First-principles data

Within r²SCAN, the niobium molybdenum silicide Nb<sub>6</sub>Mo<sub>5</sub>Si [Immm, no. 71] is found to have a Re(ε) at 633 nm of -0.60 and an optical dielectric constant (imaginary part, 633 nm) of 33.
Within r²SCAN, the magnesium palladium silicide Mg<sub>2</sub>Pd<sub>3</sub>Si<sub>2</sub> [R3m, no. 160] is found to have a Re(ε) at 633 nm of -11 and an optical dielectric constant (imaginary part, 633 nm) of 8.8.
Within r²SCAN, SrAg<sub>2</sub>InSn intermetallic [Imm2, no. 44] is found to have a Re(ε) at 633 nm of 7.1 and an optical dielectric constant (imaginary part, 633 nm) of 16.
the lanthanum copper phosphide LaCuP<sub>2</sub> [P4/nmm, no. 129] was studied in r²SCAN, where its Re(ε) at 633 nm equals 5.4 and its optical dielectric constant (imaginary part, 633 nm) equals 9.3.